Computed values

## gaseous Ru(EtCp)Et⁻, doublet, anion of: ethyl(ethylcyclopentadienyl)ruthenium
ωB97X-D3(BJ) results
ZPVE: 5.489 eV

## gaseous IrCl2Br2⁺, singlet, cation of: dibromodichloroiridium
ωB97X-D3(BJ) results
ZPVE: 0.118 eV
minimum harmonic frequency ω_min: 55 cm-1
maximum harmonic vibrational wavenumber: 464 cm-1

## gaseous Cr(PF3)3⁻, sextet, anion of: tris(trifluorophosphine)chromium
ωB97X-D3(BJ) results
remark: a ground state's spin is unsure
ZPVE: 0.812 eV

## gaseous RuI2, name: ruthenium diiodide
ωB97X-D3(BJ) results
ZPVE: 0.032 eV

## gaseous MoCl2(CO)2⁺, doublet, cation of: dicarbonyldichloromolybdenum
ωB97X-D3(BJ) results
ZPVE: 0.509 eV
minimum harmonic frequency ω_min: 30 cm-1
maximum harmonic vibrational wavenumber: 2280 cm-1

## gaseous BEt3, name: triethylborane
ωB97X-D3(BJ) results
ZPVE: 5.467 eV

## gaseous Te(CF3)⁻, singlet, anion of: (trifluoromethyl)tellurium
ωB97X-D3(BJ) results
ZPVE: 0.355 eV
minimum harmonic frequency ω_min: 257 cm-1
maximum harmonic vibrational wavenumber: 1100 cm-1

## gaseous Nb(SH)5⁺, doublet, rearranged, cation of: pentakis(sulfanyl)niobium
ωB97X-D3(BJ) results
ZPVE: 1.343 eV